Sr2Pt3Zn4Ga in P-4m2
functional: DFT-r2SCAN
computed fundamental gap including spin–orbit effects: 0.00 eV

Sr3Al2Sn3 in Cmcm
functional: DFT-HSE06
computed fundamental gap including spin–orbit effects: 0.00 eV

HfNb5Mo4 in P4/mmm
functional: DFT-r2SCAN
computed fundamental gap including spin–orbit effects: 0.00 eV

Ho2Au2Sn in P4_2/mnm
functional: DFT-r2SCAN
remark: 4f levels left out
computed fundamental gap including spin–orbit effects: 0.00 eV

Sr5AuIn4 in P4/mmm
functional: DFT-r2SCAN
computed fundamental gap including spin–orbit effects: 0.00 eV

BaTeSe2 in C222
functional: DFT-HSE06
computed fundamental gap including spin–orbit effects: 0.00 eV

Ru2RhPt in P4mm
functional: DFT-r2SCAN
computed fundamental gap including spin–orbit effects: 0.00 eV

K2TlSeS in P2_1/m
functional: DFT-HSE06
computed fundamental gap including spin–orbit effects: 0.00 eV

Ca3Bi2O7 in Cmc21
functional: DFT-HSE06
computed fundamental gap including spin–orbit effects: 0.00 eV

Ni3InSnS2 in R-3m
functional: DFT-r2SCAN
computed fundamental gap including spin–orbit effects: 0.00 eV

AgReCl6 in R-3
functional: DFT-r2SCAN
computed fundamental gap including spin–orbit effects: 0.00 eV

LiMgAuSn in F-43m
functional: DFT-HSE06
computed fundamental gap including spin–orbit effects: 0.00 eV